Tc$_3$FeAl$_8$ in #123 was studied in r2SCAN, from the Fermi surface, where its mean plasma frequency equals 2.65 eV.
kukharenkoite-(La) (Ba$_2$La(CO$_3$)$_3$F) was studied in r²SCAN, where its shear modulus equals 33 GPa and its Young's modulus equals 85 GPa.
Within r²SCAN, interstitial H in FeNi8Ga3 in Immm is found to have a binding energy of one added H atom of -0.30 eV, a volume that one added H atom takes up of 2.6 Å³, a change of the cell's net moment with one H atom added of 0.06 μB and a net moment lost on adding one H atom of -0.06 μB.
Within r²SCAN, ScTiRh$_2$SbTe in #115 is found to have a density of 7.67 g/cm³, an energy above competing phases of 17 meV/atom and a cohesive energy of 5.12 eV/atom.
MgBe$_2$(PO$_4$)$_2$ in #165 was studied in r²SCAN, where its magnetic moment equals 0.0 μB/atom.
The (411) surface of Hf2Ta2O9 in Ima2 was studied in r²SCAN, where its surface energy equals 1.4 J/m2.
Rb3AuSe2 in R-3c was studied in HSE06, where its calculated least direct gap equals 2.98 eV and its calculated band gap with spin-orbit coupling equals 2.84 eV.
Within HSEsol, SrZn$_{15}$SnGe$_{15}$Sb$_{32}$ in #81 is found to have a volume of 29 Å³/atom.
Within r²SCAN, MgInF$_3$ in #221 is found to have a volume of 14 Å³/atom.
The (0001) surface plane of Hf$_2$In in #194 was studied in r²SCAN, where its surface energy equals 1.4 J/m2.
Pd$_3$Cu$_2$ in #123 was studied in r²SCAN, where its volume equals 14 Å³/atom.
Within r2SCAN+rVV10, Mg$_3$CdS$_4$ in #31 is found to have a magnetic moment of 0.0 μB/atom.
Within r2SCANh, Rb$_4$La$_4$Ta$_7$ReO$_{28}$ in #1 is found to have a calculated band gap of 1.3 eV.
CuMnS$_2$ in #12 was studied in the study of a magnetic slab (r2SCAN), where its rise of the most magnetic element's moment at the face equals -0.20 μB.
The (110) surface plane of BaGa$_2$Se$_3$S in #40 was studied in r²SCAN, where its surface energy equals 0.3 J/m2.
The (10$\bar{1}$2) surface plane of Ti$_2$Mo$_2$GeC$_3$ in #194 was studied in r²SCAN, where its surface energy equals 1.9 J/m2.
IrIn$_{31}$Sb$_{32}$ in #8 was studied in r2SCAN+rVV10, where its energy above competing phases equals 38 meV/atom and its states at Fermi level equals 0.08 per eV per atom.
Within HSE06, AlZr2O4(AsO4) in I-4 is found to have a calculated band gap of 5.5 eV.
Ti$_4$Ni$_3$Pd$_9$ in #194 was studied in r²SCAN, where its formation energy equals -0.6 eV/atom.
Cu$_3$O$_4$ in #12 was studied in r2SCAN+U (remark: the magnetic order is undecided), where its magnetic moment equals 0.1 μB/atom.
Within r2SCAN+rVV10, Ca$_3$Mg$_5$F$_{16}$ in #15 is found to have a formation energy of -4.0 eV/atom.
Within r2SCAN+rVV10, Zr$_5$Ag$_2$Sb in #140 is found to have a magnetic moment of 0.0 μB/atom.
Rb$_2$GeCl$_4$ in #62 was studied in r2SCAN+rVV10, where its bulk modulus equals 17 GPa.
A neutral N vacancy in Zr$_2$AlN MAX phase (N-rich) was studied in r²SCAN, where its formation energy equals 4.8 eV.